Calculated properties

In experiments on C (Fd-3m), the band gap is 5.5 eV (diamond, 300 K). When diamond (C) is calculated with HSE06, the calculated band gap is 5.38 eV.